Simulation summary

Task: estimate the LAK on r²SCAN geometries result for an O atom (bonded to 1 In and 2 Ga; 3.29 Å from the defect) at an O vacancy (charge +2; the missing O was bonded to 1 In, 1 Ga and 2 Zn; nearest metals Zn at 1.8 Å, Zn at 1.8 Å, Ga at 2.7 Å, In at 3.0 Å and Zn at 3.0 Å) in a-InGaZnO4 cooled at a rate of 3 × 10¹² K/s (remark: such values missed their lab check; a learned potential made the glass; includes a lasting rearrangement of the glass).
Answer: ¹⁷O quadrupolar coupling constant C_Q 3.35 MHz